DFT results

When iron gallium telluride (space group P6₃/mmc, No. 194) is calculated with r2SCAN meta-GGA, the enthalpy of formation is -0.1 eV/atom.

When Ba2ZnO2Te (space group P4/mmm) is calculated with r²SCAN+rVV10, the enthalpy of formation is -2.2 eV/atom.

We ran r2SCAN meta-GGA on FrCs₂AgAt₄ (space group I4̄2m, No. 121) and found that its enthalpy of formation is -1.2 eV/atom.

When lithium gadolinium double tungstate (space group P2/c, No. 13) is calculated with r²SCAN+U, the enthalpy of formation is -2.7 eV/atom.

We ran DFT (PBE) on Na3Gd3Mg2S8 (space group C2/m) and found that its enthalpy of formation is -1.7 eV/atom.

We ran DFT (PBE) on B₃C₂N₃ (space group R3m, No. 160) and found that its enthalpy of formation is -0.7 eV/atom.

When Cs₂Zn₃TeS₃ (space group Cc, No. 9) is calculated with r²SCAN+rVV10, the enthalpy of formation is -1.1 eV/atom.

We ran r2SCAN meta-GGA on Ca₆MgNiSn (space group Immm, No. 71) and found that its enthalpy of formation is -0.2 eV/atom.

We ran r²SCAN+D4 on (SClF₂)(AsF₆) (space group P2₁, No. 4) and found that its enthalpy of formation is -1.9 eV/atom.

When Cs₂CoCrS₄ (space group C2/m, No. 12) is calculated with r²SCAN+rVV10, the enthalpy of formation is -1.0 eV/atom.

We ran r²SCAN+rVV10 on K3CuFe2O5 (space group P1) and found that its enthalpy of formation is -1.6 eV/atom.

When tungsten monoboride (space group P2₁3, No. 198) is calculated with DFT (PBE), the enthalpy of formation is 0.2 eV/atom. In experiments on WB (α, tetragonal Bg α-MoB-type, I41/amd), the formation enthalpy is -63 kJ/mol (298 K).